Computed values

Mn3WO6 (R-3), Mo substituting for W (site 1 of 2), 1 in 4 by PBEsol (remark: not the ground state) -> calculated gap between the highest occupied and lowest unoccupied levels 0.182 eV
HgBi2 (P-3m1), (11-20) face, d_slab = 9.0 Å by LDA (remark: doubtful: it includes the strain energy of another functional's geometry) -> surface energy 0.5 J/m2
Al5Ga3P4As4 (P1) by HISS+SOC (remark: doubtful: it includes the strain energy of another functional's geometry) -> ΔE_mix vs. C2/m Al2PAs and C2/m Ga2PAs 20.82 meV/atom
rhodium (Rh), film, in (0001) orientation,, thickness ≈ 13 Å by PBEsol -> electronic DOS in a window of about ±0.2 eV centered on the Fermi energy 1.729 states/eV per atom
CaThI6 (C2/m) by rVV10 -> lowest zone-centre optic mode frequency (negative when imaginary) 26.41 cm-1
WMnRu2 (Fm-3m), Hf substituting for W, 1 in 8 by PBEsol+DMFT -> highest long-lived on-site d-electron moment in the paramagnetic (PM) phase 3.746 Bohr magnetons, maximum equal-time d-shell moment 3.881 Bohr magnetons
SrZn3 (Pmmn), (100) surface, 8.6 Å film by r2SCAN+SOC -> work function φ 3.3 eV
ZrNb3O6 (R-3), W substituting for Nb, 1 in 12 by PBEsol (remark: doubtful: the moment doesn't fit the electron count, so bands are partly filled on this k-mesh) -> total magnetic moment per cell 0.858 Bohr magnetons, largest single-site spin moment (m_max) 0.136 Bohr magnetons
HgZnSTe (P-4m2) by PBEsol -> compression modulus 55 GPa
MoRh2 (Pnma), (001) surface, 12.3 Å film by r2SCAN+SOC (remark: doubtful: it includes the strain energy of another functional's geometry) -> surface energy 3.0 J/m2
CaMnIrO4 (P2/m) by vdW-DF-cx -> enthalpy of formation -1.9 eV atom⁻¹
Ga7P5Sb2 (Cm), zinc incorporated on the gallium sublattice (ZnGa) (site 3 of 7), substitution level 1/21 by HSE06 (remark: doubtful: it includes the strain energy of another functional's geometry) -> substitution energy E_sub 0.1 eV